Computed values

Compound; Case; Theory; Remark; Result
rutile TiO2 supercell (16 formula units) containing 1 interstitial H plus 1 In substituting for Ti; lowest-energy configuration found, relaxed to zero stress, space group P1, parent rutile axes with a ≤ b; PBEsol; "not checked against measurements; the rutile cell can't hold a distortion that may lower it; the cell is polar, so this may be a frozen ferroelectric's response; undoped rutile TiO2 comes out much too soft; includes local shifts around the defects"; ionic polarization from formal charges 8.0 μC/cm²
amorphous oxide with a metal composition of In:Ga:Zn = 1:2:1; "O atom (bonded to 2 In, 1 Ga and 1 Zn; to 2 In and 1 Ga without the defect; 3.53 Å from the defect) at interstitial H (charge -1; as a hydroxyl; nearest metals In at 2.7 Å, In at 2.9 Å, Ga at 3.1 Å, Ga at 3.2 Å and In at 3.2 Å)"; r2SCAN; "not checked against measurements; a learned potential made the glass; metals trap two of the electrons, and in HSE06 such forms are almost never as stable as charge +1; includes a lasting rearrangement of the glass; without the cell's charged background, about 0.2 eV higher per unit of positive charge; with the core hole its sign may differ"; "initial-state O 1s binding-energy shift (relative to its element's mean in the defect-free film) -0.40 eV; initial-state O 1s binding-energy shift (relative to the same atom without the defect) -0.38 eV"